First-principles data

Os [P63/mmc], free-standing 0.22 nm thick (0001) film, 1 atomic layer, 300 K, current along [11-20]
functional: PBEsol on rescaled r2SCAN geometries
remark: not checked against measurements; the relaxation wasn't fully converged; functionals differ widely on its moments
ballistic conductance per width (Fermi level shifted by -0.2 eV): 10.8 G₀/nm
ballistic conductance per width (Fermi level shifted by -0.1 eV): 10.9 G₀/nm
ballistic conductance per width (Fermi level shifted by +0.1 eV): 11.3 G₀/nm
ballistic conductance per width (Fermi level shifted by +0.2 eV): 11.3 G₀/nm

NiSi [No. 62], unsupported (010) film with a thickness of 0.67 nm, made, 4 atomic layers thick, top surface covered by an ordered hydrogen overlayer at 3.5 atoms nm⁻², T = 300 K, current ∥ [001]
functional: RPBE on rescaled r2SCAN geometries
remark: not checked against measurements
ballistic conductance per width (Fermi level shifted by -0.2 eV): 3.34 G₀/nm
ballistic conductance per width (Fermi level shifted by -0.1 eV): 2.82 G₀/nm
ballistic conductance per width (Fermi level shifted by +0.1 eV): 2.56 G₀/nm
ballistic conductance per width (Fermi level shifted by +0.2 eV): 3.61 G₀/nm